adlayer of EtCp on Al-terminated NiAl(100), supercell area of 1.0 nm² by rev-vdW-DF2 -> work function at an adsorbate density of 1.0 nm⁻² 3.69 eV, average Bader charge per adsorbate at a coverage of 1.0 nm⁻² -2.08 e, work function at an adsorbate density of 2.0 nm⁻² 3.38 eV, average Bader charge per adsorbate at a coverage of 2.0 nm⁻² -2.07 e, work function at an adsorbate density of 3.0 nm⁻² 3.56 eV, average Bader charge per adsorbate at a coverage of 3.0 nm⁻² -2.04 e
bare ruthenium (0001) substrate, band of the symmetric Ru-C stretch of CH2 bonded to C and three Ru (mixed with the skeletal bend at Ru bonded to C and 9 Ru; one mode per cell) at the reacting site before the step ZnEt* → Zn* + Et* (earlier: ZnEt2 dissociates at its bond to Et), 1.0 nm² surface cell by rev-vdW-DF2 -> mean length of the bonds involved in the stretch 2.210 angstrom
a-Ga-Zn-O (cation ratio Ga:Zn = 2:1), Zn atom (bonded to 4 O; 3.73 Å from the defect) at an O vacancy with one H 2.3 Å away (charge -1; as H on metal; the missing O was bonded to 2 Ga and 1 Zn; the metals nearest to the vacant site are Zn at 1.2 Å, Ga at 1.7 Å, Ga at 2.5 Å, Ga at 3.0 Å and Ga at 3.1 Å) by LAK on r2SCAN geometries (remark: such values missed their lab check; a learned potential made the glass; metals trap two of the electrons) -> ⁶⁷Zn quadrupolar coupling constant C_Q 24.7 MHz
ferroelectric Pca2_1 ZrO₂(001) film sandwiched between O-terminated IrO₂(100) electrodes under short-circuit conditions, 8 cation planes thick, rutile IrO2 strained to fit the film, single domain, polarization counted from cubic fluorite, polarized from bottom to top, with one O moved from the film's outermost layer into the electrode at the bottom interface, one per 80 Å², neutral cell, planes counted from the interface that the polarization points away from by r2SCAN+rVV10 (remark: not checked against measurements; an electrode reconstructed; the film didn't stay uniform, so its phase and any polarization are only the starting ones) -> Bader charge averaged over the cations in cation plane 1 2.62 e, Bader charge averaged over the cations in cation plane 2 2.68 e, Bader charge averaged over the cations in cation plane 3 2.68 e, Bader charge averaged over the cations in cation plane 4 2.68 e, Bader charge averaged over the cations in cation plane 5 2.68 e, Bader charge averaged over the cations in cation plane 6 2.68 e
V2AlC (space group P63/mmc), La migration by the vacancy mechanism, on Al's site, paired with a vacancy of Al by DFT-r2SCAN (remark: this method missed its lab check; may not be converged with the cell's size) -> activation energy of diffusion at a fixed vacancy concentration -0.03 eV
a-Ga-Zn-O (cation ratio Ga:Zn = 1:2), O atom (bonded to 1 Ga and 3 Zn; 3.86 Å from the defect) at an O vacancy (charge 0; the missing O was bonded to 1 Ga and 3 Zn; nearest metals Zn at 1.4 Å, Zn at 1.8 Å, Zn at 1.8 Å, Ga at 3.2 Å and Zn at 3.2 Å) by DFT-r2SCAN (remark: not checked against measurements; a learned potential made the glass; includes a lasting rearrangement of the glass; with the core hole its sign may differ) -> initial-state O 1s core-level shift (CLS) from the mean O binding energy in the defect-free film 0.02 eV, initial-state ΔBE(O 1s) vs. the same atom without the defect 0.38 eV
bare amorphous Al₂O₃ substrate, surface Al atom (bonded to 4 O, and to Cl of the adsorbate; 1.0 Å below the adsorbate-free surface's top heavy atom) beside reacted ZrCl4 (split into Cl3Zr (on Al and O) and Cl (on Al)), adsorbed at an areal density of 0.90/nm² by r2SCAN on r2SCAN+rVV10 geometries (remark: one small patch, and a learned potential made the glass; other products may be lower) -> ground-state Bader charge of Al 2.48 e, final-state partial charge on Al from Bader analysis, including the charge of the core hole 2.87 e
ferroelectric orthorhombic zirconium oxide, Rh replacing Zr (Rh_Zr) by G₀W₀@r2SCAN + r2SCAN relaxation energies (remark: less sure for a partly filled d or f shell; an unsure finite-size correction; the host's gap may be too narrow; not converged with the cell's size; not checked against measurements) -> (−3/−5) charge transition level above the VBM 4.85 eV
a single Ag adatom on monolayer WS2 by r2SCAN+rVV10 (remark: this method missed its lab check on barriers) -> Ed (hopping, easiest direction) 0.058 eV
a-Ga-Zn-O (cation ratio Ga:Zn = 1:1), Zn atom (neighbours O at 1.97, 2.07, 2.08 and 2.22 Å; H at 1.65 Å; nearest metal Zn at 2.97 Å; 1.65 Å from the defect) at interstitial H (charge -1; as H on metal; nearest metals Zn at 1.7 Å, Zn at 1.8 Å, Ga at 3.0 Å, Ga at 3.1 Å and Ga at 3.1 Å) by r2SCAN ΔSCF (remark: not checked against measurements; a learned potential made the glass; usually not the lowest form at this charge; without the cell's charged background, about 0.2 eV higher per unit of positive charge) -> ΔEB(Zn 2p) with respect to the pristine-film Zn average -0.55 eV
Mg replacing Ga near the interface of an amorphous HfO₂ layer on amorphous InGa₃Zn₂O₈, at a depth of 2.9 Å in amorphous InGa₃Zn₂O₈ from interface 1 by DFT-HSE06 (remark: one site in one model; involves a charge at which the stack's own anions bond to each other; this method missed its lab check) -> Fermi level above the amorphous InGa₃Zn₂O₈ VBM at which charge states +1 and 0 have equal formation energy 1.44 eV
RhCl(CO)₂ + PH₃ → RhH(PH₂)Cl(CO)₂ (gas phase, oxidative addition) by ωB97X-D3(BJ) (remark: a species has a lower, rearranged form; the bond is only partly broken in the product) -> Hirshfeld charge on Rh in the product 0.18 e
interstitial H near the interface of Si3N4 on Si(111), 0.3 Å into the Si from interface 1, bonded to 1 N at charge +1, bonded to 1 Si at charge -1 by TASK (remark: one site in one model; shallow levels aren't counted; its depth differs with its charge) -> charge state stable for all Fermi levels in the Si band gap 1 e
gas-phase reaction Rh(iPr-amd)(chd) + NH3 → Rh(NH2)(chd) + HiPr-amd, chd: 1,3-cyclohexadiene, iPr-amd: N,N'-diisopropylacetamidinato by transition-state theory on ωB97M-V//PBE0-D3(BJ) (remark: not checked against measurements; the saddle lies below the separated products; the barrier from the reactants' complex may be much higher) -> base-10 logarithm of the per-molecule reaction rate in s⁻¹ at 300 °C and p(co-reactant) = 100 Pa -0.9, base-10 logarithm of the per-molecule reaction rate in s⁻¹ at 400 °C and p(co-reactant) = 100 Pa 0.6
Zn2SnO4 (space group P4122), Ta on Zn's site, on the 4a site with 6 O neighbours at a mean 2.13 Å by r2SCAN with HSE06 band edges + a polaron self-interaction correction (remark: a lower state may be missing; an unsure finite-size correction; such peaks were too low in GaN) -> peak emission energy Eem for hole capture at charge +2 (if radiative) 1.85 eV
rock-salt SrO with 2 Mg for Sr in 16 formula units, one quasi-random cell, stress-free, space group Cm by HSE06 on r2SCAN+rVV10 geometries (remark: not checked against measurements) -> calculated electronic band gap 4.97 eV
non-crystalline LaAlO₃, reaction Al-O + CH3OH → Al-OCH3 + H-O of one molecule with one Al-O bond, avg. over 2 typical bond sites by rev-vdW-DF2 on r2SCAN+rVV10 geometries (remark: barely checked against measurements; a learned potential made the glass; probably about 0.2 eV too low, to judge by coupled cluster on molecules; the search is unsure in glasses with a metal; many such bonds gave no path; the molecule may have easier ways to react; at some sites the attacked bond doesn't fully break; at some sites a higher saddle may lie on the way) -> barrier height ΔE‡ relative to the infinitely separated molecule and glass 3.19 eV
gas-phase reaction HfFI₃ + HI → HfI₄ + HF by PW6B95-D3(BJ)//ωB97X-D3(BJ) (remark: the same calculation in ωB97M-V missed its lab check on transition metals' reaction enthalpies) -> heat of reaction ΔH at 298 K 31.3 kJ mol⁻¹
gaseous VMe4, name: tetramethylvanadium by binary-encounter-Bethe (BEB) theory on G0W0 levels//ωB97X-D3(BJ) (remark: not checked against measurements) -> total cross section for ionization by electron impact at 50 eV 17.3 Å², total cross section for ionization by electron impact at 70 eV 18.1 Å², total cross section for ionization by electron impact at 100 eV 17.6 Å², total cross section for ionization by electron impact at 200 eV 13.9 Å², total cross section for ionization by electron impact at 500 eV 8.14 Å², total cross section for ionization by electron impact at 1000 eV 4.94 Å²
zinc-blende GaAs (space group F-43m), interstitial Rh, net spin 1 μB at charge 0 and 0 μB at charge -1 by HISS (remark: this method missed its lab check) -> (0/−1) charge transition level above the VBM 1.35 eV, (0/−1) charge transition level below the CBM 0.37 eV
orthorhombic Pmc2₁ MgZnO₂ with Ge at 1.3×10²¹ cm⁻³ on 6.25% of Zn sites, chemically ordered alloy, neutral supercell dopants, host r2SCAN lattice constants, m site symmetry, SOC neglected by DFT-r2SCAN (remark: not checked against measurements; another form is close in energy, and other methods may prefer it; the conduction band edge is ill-defined) -> ΔEC on doping, lowest sublevel of the split edge -1.313 eV, spectral weight of the lowest sublevel of the split CBM 30 %, conduction band edge shift ΔEc on doping (second-lowest split level) 0.469 eV, spectral weight of the first excited sublevel of the split conduction band minimum (CBM) 66 %
OH-terminated α-cristobalite SiO₂(101) with 4.9 OH nm⁻² as single silanols, reaction O-WCl5* + NH3 → O-WCl4(NH2)* + HCl (co-reactant's ligand exchange; following O-H* + WCl6 → O-WCl5* + HCl; the grafted W is bonded to one O of the surface), cell area 1.63 nm² by rev-vdW-DF2//r2SCAN+rVV10 (remark: not checked against measurements) -> adsorption energy prior to reaction (negative values indicate binding) -0.69 eV, ΔE_rxn (separated reactants → separated products) -0.07 eV, energy of the adsorbed products relative to the separated reactants, prior to desorption -0.30 eV, E_des of the gas-phase product 0.23 eV
Si2Cl6 adsorbed on Si-terminated CoSi2(111) precovered with 1.3 iPr-amd per nm², 1.49 nm² cell, iPr-amd: N,N'-diisopropylacetamidinate by rev-vdW-DF2 -> sum of net atomic Bader charges over the adsorbate -0.02 e, ΔWF on adsorption 0.16 eV, harmonic ν_max of the adsorbate 592 cm-1
gas-phase dissociative ionization e⁻ + VH(OEt)3 → VH(OEt)2⁺ + OEt + 2 e⁻ by r2SCAN-D4//ωB97X-D3(BJ) (remark: not checked against measurements; a structure keeps a stray imaginary mode) -> thermodynamic threshold energy at 0 K 10.47 eV